DFT results

We ran r2SCAN+U on Mg11Ni2Mn7Ge10O40 (space group #166) and found that its calculated band gap is 1.8 eV.
When Mg2(SO4)S (space group #33) is calculated with DFT-r2SCAN, the formation energy from the elements is -1.9 eV/atom.
When ScCo2Sn (space group #139) is calculated with DFT-r2SCAN, the K0 is 138 GPa.
When TlYbZnCl7 (space group Cm) is calculated with DFT-r2SCAN (remark: the magnetic order is undecided), the maximum atomic magnetic moment μ_max is 0.65 μ_B and the magnetization is 0.00 T.
When LuB3O6 (space group Pca21) is calculated with DFT-r2SCAN, the formation energy from the elements is -2.9 eV/atom.
When KSr7Ta2V6O24 (space group #166) is calculated with DFT-PBEsol, the formation energy from the elements is -2.9 eV/atom.
We ran DFT-r2SCAN on W7Al (space group #123) and found that its magnetic moment per atom is 0.0 μ_B/atom.
We ran r2SCAN+U+rVV10 on MgFe2Si4O12 (space group #2) and found that its K0 is 72 GPa.
We ran DFT-r2SCAN on CaBi2TeSe3 (space group #166) and found that its magnetic moment per atom is 0.0 μ_B/atom.
When Cu4VO4 (space group #12) is calculated with r2SCAN+U, the mass per unit volume is 6.16 g cm⁻³ and the decomposition energy ΔEd (compound minus competing phases) is 55 meV/atom.
When the ErCrCoSi2 (113) surface (space group #129) is calculated with DFT-r2SCAN, the vacuum work function is 4.2 eV.
When SrNbN2 (space group Pmmn) is calculated with DFT-r2SCAN, the formation energy from the elements is -1.2 eV/atom.
When Cr3Al2C (space group #213) is calculated with DFT-r2SCAN, the K0 is 130 GPa.
We ran DFT-PBEsol on ZnGa2S4 (space group #111) and found that its magnetic moment per atom is 0.0 μ_B/atom.
We ran DFT-HSE06 on LiNO3 (space group #178) and found that its calculated smallest direct band-gap energy Eg,dir is 5.69 eV.
We ran SCAN on CsCl-type HfOs and found that its magnetic moment per atom is 0.0 μ_B/atom.
We ran r2SCAN+rVV10 on InSn2Bi (space group #59) and found that its formation energy from the elements is 0.0 eV/atom.
When Mn3PtAs2 (space group I-42d) is calculated with DFT-r2SCAN, the shear modulus of elasticity is 33 GPa and the E-modulus is 87 GPa.
We ran DFT-r2SCAN on CeMnFeB6 (space group #12) and found that its maximum atomic magnetic moment μ_max is 1.97 μ_B, its magnetization is 0.00 T, its unsigned degree of spin polarisation at EF is 0.00 % and its lowest energy among non-FM spin configurations, referenced to FM is -86 meV per magnetic atom.
We ran PET-MAD, harmonic, on a structure that the potential relaxed and DFT didn't on ZnHfN (space group #7) and found that its frequency of the softest zone-centre optic mode with a machine-learning interatomic potential (negative when imaginary) is -23 cm^-1, its ML-potential frequency of the top Gamma-point phonon excluding the LO shift is 652 cm^-1, its MLIP-predicted frequency of the softest cell-doubling mode (negative for an unstable mode) is -45 cm^-1, its most negative phonon frequency (MLIP, 0 if no imaginary modes) is -45 cm^-1 and its highest phonon frequency from a machine-learned interatomic potential is 659 cm^-1.
We ran DFT-HSE06 on MgZn2GaN3 (space group #8) and found that its calculated band gap is 1.9 eV.
When KGd4H3Br8 (space group #11) is calculated with DFT-r2SCAN, the shear modulus of elasticity is 12 GPa and the E-modulus is 31 GPa.
When FeCoAl3 (space group P4mm) is calculated with DFT-r2SCAN, the mass per unit volume is 5.39 g cm⁻³, the decomposition energy ΔEd (compound minus competing phases) is 15 meV/atom, the cohesive energy Ec is 4.38 eV/atom and the density of states at the Fermi level is 0.16 per eV per atom.
When Hg3As4O12Cl2 (space group #2) is calculated with r2SCAN+rVV10, the mass per unit volume is 6.17 g cm⁻³ and the cohesive energy Ec is 3.56 eV/atom.